First-principles data

| compound | system | method | remark | coverage-induced shift of the transition-state energy from its clean-surface value, both relative to the gas phase [eV] |
|---|---|---|---|---|
| HF(ads) → F(ads) + H(ads) on Mo(321) with 10.8 F atoms per nm² preadsorbed | supercell area of 1.11 nm² | rev-vdW-DF2 | this method missed its lab check on clean surfaces' barriers; the barrier may be too high, as the path starts above the reactants' lowest state; it binds differently on the clean surface | 0.86 |
| reaction Ru(acac)2(CO)2* → Ru(CH3C(O)CHC(CH2)O)(acac)(CO)2* + H* on Ru(0001) precovered with 12.6 Si per nm² | 1.59 nm² cell, acac: acetylacetonate | RPBE//rev-vdW-DF2 | the layer has a lower arrangement that the search missed; the barrier may be far too high, as the path may not begin at the reactant's lowest pose; the surface itself rearranges; the layer rearranges into a lower form than its reference; the search may have missed a lower arrangement of the layer; only an estimate, as no saddle converged; it binds differently on the clean surface | 1.62 |
| the reaction CCHC* → CHC* + C* on Rh(111) precovered with 13.9 O per nm² | 1.01 nm² cell | rev-vdW-DF2 | this method missed its lab check on clean surfaces' barriers; the saddle has no imaginary mode on a rigid slab; the surface itself rearranges; the layer rearranges into a higher form than its reference, and a lower one may exist; the barrier may be too low, as DFT didn't follow the whole path | 4.61 |
| the reaction HCHO* → HCO* + H* on Ir(111) precovered with 1.9 (MeCp) per nm² | 1.61 nm² cell | optB88-vdW//rev-vdW-DF2 | the same calculation in rev-vdW-DF2 missed its lab check on clean surfaces' barriers; the saddle is mainly another motion than the bond's breaking; the clean surface's cell may differ in width; the clean surface's value is doubtful | 0.02 |